Simulation summary

orthorhombic RaCuScSe3 [Cmcm, No. 63] | PET-MAD, harmonic, on a structure that the potential relaxed and DFT didn't | MLIP-predicted lowest ω_opt(Γ) (< 0 if imaginary) 41 cm⁻¹ | MLIP highest zone-center phonon frequency without the non-analytical correction 243 cm⁻¹ | lowest vibrational wavenumber among modes that double the unit cell (machine-learned force field, negative when imaginary) 25 cm⁻¹ | MLIP minimum phonon frequency ω_min (negative if imaginary, otherwise 0) 0 cm⁻¹ | highest phonon wavenumber calculated with a machine-learning force field 254 cm⁻¹ | mean phonon frequency ⟨ω⟩ (MLIP) 120 cm⁻¹